Simulation summary

* tetragonal CoNiSi$_{4}$ (P4/mmm, no. 123), under 6 GPa pressure: PBEsol volume per atom 12.3 A^3/atom
* rhombohedral CaTi$_{4}$S$_{8}$ (R$\bar{3}$m, no. 166), +1% uniaxial deformation along [11$\bar{2}$0]: PET-OMat-S (machine-learned potential) volume per atom 21.4 A^3/atom
* sinoite (disilicon dinitride oxide), +2.4% (010) biaxial strain, out-of-plane dimension fixed: mBJ theoretical bandgap energy 6.25 eV
* orthorhombic Mg$_{7}$ZnO$_{8}$ (Cmmm, no. 65): HSE06@PBE theoretical bandgap energy 5.74 eV
* orthorhombic Y$_{2}$ScAsN$_{4}$ (Pmm2, no. 25): PBE (remark: doubtful: the gap is so narrow that the bands may be inverted) hole effective mass (harmonic mean over directions) 0.212 m0
* trigonal W$_{2}$Sn$_{2}$S$_{3}$Se$_{5}$ (P3m1, no. 156): PBE+D3(BJ) volume per atom 21.1 A^3/atom
* rhombohedral Al$_{2}$CS (R3m, no. 160), -3% (0001) biaxial strain: PBEsol energy difference ΔE with respect to the unstrained lattice 25.95 meV atom⁻¹, ⟨σ$_{∥}$⟩ (tension positive) -9.417 GPa
* rhombohedral In$_{2}$GaAlO$_{6}$ (R3, no. 146): PBE a 5.260 Å, cell parameter along the c axis 13.79 Å, ρ 6.367 g/cm3, average nearest-neighbor distance ⟨d$_{NN}$⟩ 1.974 Å
* Nb$_{2}$CIn MAX phase: SevenNet-0 (machine-learned potential) volume per atom 16.2 A^3/atom
* cubic bismuth scandium oxide (Pm$\bar{3}$m, no. 221): PBE theoretical smallest direct gap 0.938 eV
* SrZrO3 (P4mm): r2SCAN ρ 5.252 g/cm3, average nearest-neighbor distance ⟨d$_{NN}$⟩ 2.190 Å, a 4.143 Å, cell parameter along the c axis 4.180 Å, avg. NN distance at the Sr site (4 neighbors) 2.740 Å [expt.: SrZrO3 (Pnma): density = 5.48 g/cm³]
* Lu (P63/mmc): PBEsol minimum optical phonon frequency ω$_{min}$ at the Γ point (imaginary modes negative) 73.12 cm⁻¹
* AuTa (P4/mmm): WC N(E) within ~0.2 eV of E$_{F}$ 0.661 states/eV per atom, average electron speed at the Fermi level 6.288 10⁵ m/s
* trigonal MgCdZnTe$_{3}$ (P3m1, no. 156): SevenNet-l3i5 (machine-learned potential) (remark: without LO-TO splitting) ω$_{max}$(Γ) 243 cm⁻¹
* monoclinic GaTaAs$_{2}$Br$_{2}$ (Pm, no. 6), under 0.5 GPa pressure: PET-MAD-S 1.6+D3(BJ) (machine-learned potential) volume per atom 23.1 A^3/atom
* monoclinic HfMoO$_{5}$ (Pm, no. 6), -1.5% uniaxial deformation along [100]: PBE volume per atom 13.8 A^3/atom